Computed values

AuScO2 (R-3m) was studied in r²SCAN, where its average Bader volume per Au atom equals 21.6 Å3, its average Bader volume per Sc atom equals 8.4 Å3 and its average Bader volume per O atom equals 12.6 Å3.

Within r2SCAN+rVV10, C5H8N2O2 (Pnma) is found to have an average Bader volume per C atom of 9.2 Å3, an average Bader volume per H atom of 4.8 Å3, an average Bader volume per O atom of 18.8 Å3 and an average Bader volume per N atom of 12.2 Å3.

C8H12CdN8O4 (P2_1/c) was studied in r2SCAN+rVV10, where its average Bader volume per Cd atom equals 15.1 Å3, its average Bader volume per C atom equals 9.7 Å3, its average Bader volume per O atom equals 17.2 Å3, its average Bader volume per N atom equals 13.8 Å3 and its average Bader volume per H atom equals 3.4 Å3.

Within r²SCAN, Ca5Zn (P4/mmm) is found to have an average Bader volume per Ca atom of 34.3 Å3 and an average Bader volume per Zn atom of 47.8 Å3.

Nb2AuC (R3m) was studied in r²SCAN, where its average Bader volume per Nb atom equals 13.2 Å3, its average Bader volume per Au atom equals 22.5 Å3 and its average Bader volume per C atom equals 11.0 Å3.

Y8PSe4S3 (R-3m) was studied in r²SCAN, where its average Bader volume per Y atom equals 15.7 Å3, its average Bader volume per P atom equals 29.9 Å3, its average Bader volume per Se atom equals 31.8 Å3 and its average Bader volume per S atom equals 27.3 Å3.

Within r2SCAN+rVV10, Rb2KNaI4 (P2/m) is found to have an average Bader volume per Rb atom of 30.3 Å3, an average Bader volume per K atom of 22.2 Å3, an average Bader volume per Na atom of 11.3 Å3 and an average Bader volume per I atom of 62.0 Å3.

Within r²SCAN, ScHfNiIr (F-43m) is found to have an average Bader volume per Sc atom of 9.9 Å3, an average Bader volume per Hf atom of 13.4 Å3, an average Bader volume per Ni atom of 16.6 Å3 and an average Bader volume per Ir atom of 26.0 Å3.

Within r²SCAN, Ru5ZnAl6 (Immm) is found to have an average Bader volume per Ru atom of 22.9 Å3, an average Bader volume per Zn atom of 14.1 Å3 and an average Bader volume per Al atom of 5.4 Å3.

Within r2SCAN+rVV10, NaPa2Cl11 (Ibam) is found to have an average Bader volume per Na atom of 10.7 Å3, an average Bader volume per Pa atom of 17.7 Å3 and an average Bader volume per Cl atom of 33.7 Å3.

SrCu2Sb2O4Se2 (I4/mmm) was studied in r2SCAN+rVV10, where its average Bader volume per Sr atom equals 15.5 Å3, its average Bader volume per Cu atom equals 12.5 Å3, its average Bader volume per Sb atom equals 19.1 Å3, its average Bader volume per O atom equals 13.8 Å3 and its average Bader volume per Se atom equals 25.8 Å3.

Within r²SCAN, Sc6BiAs2Se3 (C2/m) is found to have an average Bader volume per Sc atom of 11.6 Å3, an average Bader volume per Bi atom of 36.2 Å3, an average Bader volume per As atom of 30.7 Å3 and an average Bader volume per Se atom of 30.6 Å3.

Tl2In2SnCl6 (C2/m) was studied in r2SCAN+rVV10, where its average Bader volume per Tl atom equals 32.4 Å3, its average Bader volume per In atom equals 29.5 Å3, its average Bader volume per Sn atom equals 22.1 Å3 and its average Bader volume per Cl atom equals 32.2 Å3.

Na2YScO4 (P2/m) was studied in r²SCAN, where its average Bader volume per Na atom equals 8.2 Å3, its average Bader volume per Y atom equals 12.1 Å3, its average Bader volume per Sc atom equals 8.7 Å3 and its average Bader volume per O atom equals 16.1 Å3.

Within r2SCAN+rVV10, CeAg3Br2Cl6 (C2/m) is found to have an average Bader volume per Ag atom of 18.2 Å3, an average Bader volume per Ce atom of 17.7 Å3, an average Bader volume per Br atom of 32.3 Å3 and an average Bader volume per Cl atom of 28.7 Å3.

K2TlAgBr5 (Cmc21) was studied in r2SCAN+rVV10, where its average Bader volume per K atom equals 21.6 Å3, its average Bader volume per Tl atom equals 25.4 Å3, its average Bader volume per Ag atom equals 22.9 Å3 and its average Bader volume per Br atom equals 37.6 Å3.